* cuprite (copper(I) oxide), pair made of magnesium replacing copper and magnesium replacing copper, charge +2, atom: Cu with 2 O at 2.05 to 2.08 Å and 4 Cu at 2.31 to 2.55 Å, part of the defect: HSE06 ΔSCF on r2SCAN geometries (remark: such values missed their lab check, which had only other elements) change in copper 2p binding energy from its perfect-crystal value 1.08 eV